Crystal  Space group  System  Functional  Remark  Result
interstitial H near the interface of Si3N4 on the polar faces of Al0.25Ga0.75N  -  1.4 Å into the amorphous Si3N4 from interface 1, the metal face, (0001), of Al0.25Ga0.75N against Si3N4, bonded to 1 N at charge +1, bonded to 1 Si at charge -1  HSE06  one site in one model; the defect moves or rebonds away from this site; this method missed its lab check; includes rebonding  total mass-weighted displacement, +1/-1 7.1 amu^½ Å
TiBr adsorbed on Al-terminated γ-TiAl(110)  -  -  r2SCAN+rVV10//rev-vdW-DF2  the same calculation in rev-vdW-DF2 missed its lab check; the energy of spin polarization is rev-vdW-DF2's; the slab's lower magnetic state isn't used  formation energy with Ti(s), HBr(g) and H2(g) as reference states -1.83 eV
dissociative attachment of a free electron to RuCl2Br (gas phase, products RuClBr⁻ and Cl)  -  -  B2GP-PLYP-D3(BJ)//ωB97X-D3(BJ)  not checked against measurements  thermodynamic energy threshold E_thr at 0 K -0.21 eV
the gas-phase dissociative ionization e⁻ + MgCl(SMe) → Mg(SMe) + Cl⁺ + 2 e⁻  -  -  CCSD(T)//ωB97X-D3(BJ)  not checked against measurements  thermodynamic energy threshold E_thr at 0 K 17.68 eV
one Fe atom adsorbed on suspended graphene with an SW(55-77) defect  -  adsorbed state, 72-atom supercell of the sheet  r2SCAN+rVV10  -  adatom-side work function 4.31 eV
borophosphosilicate glass (Si28B6P4O75, B:P:Si = 3:2:14)  -  reaction B-O + H2 → B-H + H-O of one molecule with one B-O bond, single representative site, bond length 1.37 Å, bond angle 138° at the leaving O, nearest neighbors 3 O for the attacked B and 1 B and 1 Si for the leaving O  transition-state theory on r2SCAN+rVV10  not checked against measurements; the glass is a bond-switching model; no tunnelling or back reaction  log₁₀ A (pre-exponential factor A in s⁻¹, with zero-point correction, 25 °C) 11.2; log10 of the reaction rate constant k in s⁻¹ at 400 °C, starting from the molecular precursor state beside the bond -5.8; log10 of the reaction rate per bond in s⁻¹ at 400 °C, in equilibrium with the gas at 1 bar -10.2; log₁₀ A (pre-exponential factor A in s⁻¹, with zero-point correction, 400 °C) 11.1; log10 of the reaction rate constant k in s⁻¹ at 900 °C, starting from the molecular precursor state beside the bond 1.2; log10 of the reaction rate per bond in s⁻¹ at 900 °C, in equilibrium with the gas at 1 bar -3.1
ScAl3  Pm-3m  C trapped at a vacancy of Sc, C coordinated by 4 Al and 1 Sc, vacancy formation energy included, C from CH4 releasing H2, removed Sc referenced to elemental Sc  RPBE on rescaled r2SCAN geometries  not checked against measurements; a site further from the vacancy may bind it more  solution energy E_sol excluding zero-point energy 4.75 eV; ZPE-corrected solution energy (ZPE from r2SCAN) 4.21 eV
the aqueous oxidation of the Si-Si bond of Si(OH)3-SiH3 (a cluster model of silicon) by H2O2  -  6 further explicit waters, etchant at 1 mol/L, multistep oxidation  r2SCAN-D4/SMD//B3LYP-D4  this method missed its lab check; in ωB97M-V/SMD it lies below a neighboring minimum, so is no barrier from that side  ΔG at 25 °C from the separated reactants to the first transition state (Si–O bond formation with hydrogen transfer) 54.6 kJ/mol
ZrAl3  I4/mmm  missing Al atom (V_Al), Al site, Wyckoff position 4d, Al3Zr-type (D0_23)  PBEsol + defect scattering theory  not checked against measurements  isotropic average of the dilute-limit defect resistivity per at.% 15.8 μΩ cm per at.%
amorphous Ga2O3  -  Ga atom (with a share of the trapped electrons; neighbours O at 1.86, 1.87 and 1.93 Å; nearest metal Ga at 2.39 Å; 2.81 Å from the defect) at interstitial H (charge -1; as a hydroxyl; nearest metals Ga at 2.5 Å, Ga at 2.5 Å, Ga at 2.8 Å, Ga at 3.0 Å and Ga at 3.0 Å)  r²SCAN  not checked against measurements; a learned potential made the glass; metals trap two of the electrons, and in HSE06 such forms are almost never as stable as charge +1; includes a lasting rearrangement of the glass; without the cell's charged background, about 0.2 eV higher per unit of positive charge; with the core hole its sign may differ  initial-state Ga 1s core-level shift (CLS) from the mean Ga binding energy in the defect-free film -0.26 eV; initial-state Ga 1s core-level binding energy shift relative to the same atom in the defect-free structure -0.22 eV
adsorbate-free Co (0001) facet  -  surface Co atom (bonded to 9 Co, and to Cl of the adsorbate; 0.1 Å above the adsorbate-free surface's top heavy atom; one of 3 alike) beside reacted HCl (split into Cl (on Co) and H (on Co)), at a coverage of 1.19/nm²  PBEsol ΔSCF on r2SCAN+rVV10 geometries  other products may be lower; about the mean of a spin-split line  Co 2p3/2 binding energy shift relative to the substrate peak -0.20 eV
NiSi  Pnma  free-standing 0.84 nm thick (001) film, 12 atomic layers, both faces Si-terminated and cut 0.59 Å above the next Ni layer, with 5.9 F atoms/nm² adsorbed in an ordered layer on the top face, 300 K, current along [010]  RPBE on rescaled r2SCAN geometries  not checked against measurements; for the clean film: a slightly lower magnetic state may exist  fraction of the adsorbate-free film's ballistic conductance along the same lattice direction 0.880